Calculated properties

r²SCAN run on Ta3In (Pm-3n), (210) surface finished: surface energy = 2.1 J/m2
r²SCAN run on orthorhombic Cd1 Hg2 S1 Se2 (Cmc21), (1 0 0) surface finished: surface energy = 0.2 J/m2
HSE06 run on orthorhombic potassium sodium indium arsenide K2NaInAs2 (Ibam) finished: calculated band gap = 1.4 eV
r²SCAN run on orthorhombic Ag1 As1 Cu2 S4 (Pmn21) (remark: no self-trapped carrier was found) finished: hole self-trapping energy = 0.00 eV
r2SCAN+rVV10 run on Tl2HfSe3 (P21/m), (001) surface finished: surface energy = 0.2 J/m2
HSE06 run on rhombohedral ZrNBr (zirconium nitride bromide) (R-3m) finished: calculated band gap = 2.4 eV
a search for hops corrected in HSE06 (with a learned potential, which alone relaxed some or all structures) run on trigonal Ge1 O3 Sc1 (P-31m), ion: Cu, by: interstitial, directions: 1 finished: migration barrier for interstitial Cu along the easiest path, by HSE06 = 0.381 eV
r²SCAN run on hexagonal barium molybdenum selenide BaMo3Se3 (P63/m) finished: density = 6.91 g/cm³, energy above competing phases = 61 meV/atom, cohesive energy = 4.77 eV/atom, states at Fermi level = 0.35 per eV per atom